Co1 Cu5 Ti6 (Cmm2, No. 35) by DFT (LDA) (remark: doubtful: it includes the strain energy of another functional's geometry) → formation energy -0.15 eV per atom
Ni1 Rh1 V6 (Pm-3, No. 200) by DFT-r2SCAN → lattice constant a 4.694 Å, density 7.503 g/cm³, mean distance to the nearest neighbour 2.392 Å, mean distance from V to its 14 nearest neighbours 2.727 Å
SrAsP2 (Cm) by DFT (LDA) → formation energy -0.67 eV per atom
WMo2ReS8 (Cm) by r²SCAN+D3(BJ) → lattice constant a 12.33 Å, lattice constant b 3.210 Å, lattice constant c 10.96 Å, density 6.332 g/cm³, mean distance to the nearest neighbour 2.393 Å, β of the conventional cell 98.31 °
As2 Pd8 Pt1 (C2/m, No. 12) by DFT (LDA) (remark: doubtful: it includes the strain energy of another functional's geometry) → formation energy -0.18 eV per atom
Ba3 Ca1 Sr2 (Cmmm, No. 65), (100) slab, 13.3 Å slab by DFT-PBEsol → work function 2.48 eV
Au3Ag2 (I4/mmm) by DFT-PBEsol (remark: doubtful) → density of states within about 0.2 eV of the Fermi level 0.302 states/eV per atom
Cd4ZnS4Te (R3m), Au substituting for Cd (site 4 of 4), 1 in 16 by r²SCAN+D4 (remark: doubtful) → net spin moment of the cell 0.302 μB, largest spin moment on one atom 0.035 μB
Bi1 Sc1 Zr1 (I4/mmm, No. 139), neutral bismuth vacancy (VBi), pure-element reservoirs, 30-atom supercell by DFT-PBEsol → formation energy 3.78 eV
double perovskite La2NiPtO6, neutral lanthanum vacancy (VLa), pure-element reservoirs, 40-atom supercell by DFT-HSE06 (remark: doubtful: it includes the strain energy of another functional's geometry) → formation energy 13.16 eV
Au4 Pd3 (Immm, No. 71) by HSEsol → calculated band gap 0.00 eV
Al1 Ni4 (I4/m, No. 87), (001) slab, 3.5 Å slab by MVS → density of states within about 0.2 eV of the Fermi level 1.500 states/eV per atom
Cu2Te (copper(I) telluride) (C2/m, No. 12), neutral copper vacancy (VCu) (11-fold site), 24-atom cell, Te-rich growth conditions by rVV10 → formation energy 0.08 eV
In2 Ni3 Pd1 Zr2 (P-4m2, No. 115), neutral zirconium on the indium site (ZrIn), 32-atom simulation cell by DFT-r2SCAN (remark: doubtful: the result may have an error that comes from the set-up or the analysis) → mean outward shift of the defect site's first shell of neighbours -0.043 Å
Ag1 As2 Sc1, (101) surface slab, about 11 Å thick, orientation given in the ordered crystal's axes, with cadmium in place of the outermost silver by DFT-HSE06 → calculated band gap 0.00 eV
Cs1 I1 O6 Ti1 (P312, No. 149) by r²SCAN+D3(BJ) → mean electron effective mass 0.87 electron masses
Au1 Sb1 Te1 (C2/c, No. 15), (110) slab, 8.4 Å slab by DFT-PBEsol → surface energy 0.28 J/m²
Ba3 O9 Sc4 (R-3m, No. 166) by DFT-HSE06 → calculated band gap 4.96 eV
ZrNbMn4 (P-3m1) by MACE-MPA-0 (machine-learned potential) → formation energy -0.22 eV per atom
Hf2 N5 Ti1 Zr2 (I4mm, No. 107), (110) slab, 4.5 Å slab by DFT-HSE06 → density of states within about 0.2 eV of the Fermi level 0.374 states/eV per atom
Hf3 In1 Ti2 (Cmmm, No. 65), (010) slab, 6.6 Å slab by DFT-r2SCAN → surface energy 2.19 J/m²
Ir1 Ta1 (Pmma, No. 51), (001) slab, 4.8 Å slab by DFT-r2SCAN → calculated band gap 0.00 eV
Ca1 In2 Pt4 Y1 (P-6m2, No. 187), (11-20) slab, 6.8 Å slab by DFT-r2SCAN → mean distance to the nearest neighbour 2.754 Å, distance between the film's outermost nuclei 4.829 Å, shortest distance between two atoms 2.679 Å
Fe3Pt5Co2 (P2/m) by MACE-MPA-0 (machine-learned potential) → elastic Debye temperature 349.7 K
Co3 Fe5 (I4/mmm, No. 139), (100) slab, 7.9 Å slab by HISS → largest spin moment on one atom 3.317 μB
Co2 Hf3 Si4 (C2/m, No. 12), neutral cobalt on the silicon site (CoSi) (3-fold site), pure-element reservoirs, 27-atom supercell by OFR2 (remark: doubtful: it includes the strain energy of another functional's geometry) → formation energy 0.27 eV
Ba4TeSeH4 (Cmmm) by DFT-HSE06 → shear modulus (Hill average) 16.84 GPa, Young's modulus (Hill average) 43.27 GPa, energy of mixing from Ba2TeH2 and Ba2SeH2 in the I4/mmm structure 10.56 meV/atom, Poisson's ratio (Hill average) 0.285, longitudinal speed of sound in a polycrystal 3.370 km/s, transverse speed of sound in a polycrystal 1.849 km/s
PbSe (lead selenide) (P6_3/mmc, No. 194), (10-10) slab, 14.6 Å slab by r²SCAN+rVV10 → surface energy 0.44 J/m²
Al1 La3 S7 V1 (P6_3, No. 173) by DFT-HSE06 (remark: not the ground state) → calculated widest gap near the Fermi level 1.965 eV, calculated gap between filled and empty levels 1.965 eV, largest spin moment on one atom 2.517 μB
Ag1 Al2 Mg1 Sr1 (Imm2, No. 44) by r²SCAN+D3(BJ)-ATM → density of states within about 0.2 eV of the Fermi level 0.466 states/eV per atom
Ge1 Pd1 Pt1 (P3m1, No. 156), (11-20) slab, 4.1 Å slab by DFT (LDA) → work function 5.13 eV
Au2 Mg1 Sc2 (P4/mbm, No. 127), (100) slab, 15.3 Å slab by BLYP (remark: doubtful: the cells may differ in a second way, such as a distortion that only some of them made, so their differences needn't come from the stated change) → density of states within about 0.2 eV of the Fermi level 0.782 states/eV per atom